## AgAuZn2 (Fm-3m)
G₀W₀@r²SCAN results
hot-electron lifetime at 2 eV (G0W0): 25.1 fs
electron inelastic mean free path λ at 2 eV in the G0W0 approximation: 26.8 nm
electron inelastic mean free path λ at 5 eV in the G0W0 approximation: 6.0 nm
G0W0 quasiparticle lifetime of holes 2 eV below the Fermi level: 14.1 fs
hole λ_inel (2 eV, G₀W₀): 15.4 nm

## monoclinic BaAl₂Sb₄ (C2/m, no. 12), (201̄) facet
r²SCAN+rVV10 results
surface energy: 0.37 J m⁻²

## hexagonal PbAs (P6₃/mmc, no. 194)
DFT-LDA results
calculated density: 9.24 g/cm3
formation energy ΔEcp relative to the most competing phases: 109 meV/atom
electronic DOS g(EF): 0.38 per eV per atom

## rhombohedral ZnBe₄Se₅ (R3m, no. 160), (112̄3) facet
r2SCAN meta-GGA results
surface energy: 0.54 J m⁻²